Computed values

HSE06 hybrid DFT gives a Si dangling bond (backed by three Si, a centre of the Pb family) near the interface of SiO2 on (001) silicon (distance from interface 1 into the Si: 1.0 Å) (remark: one site in one model; one charge is only metastable; this method failed its lab check) an ε(+1/0) − E_VBM, Si of -0.31 eV, a CTL (+1/0) depth below the Si CBM of 1.44 eV, a +1/0 CTL referenced to the VBM of amorphous SiO2 of 3.29 eV and a conduction band minimum of amorphous SiO2 minus the (+1/0) charge transition level of 4.18 eV.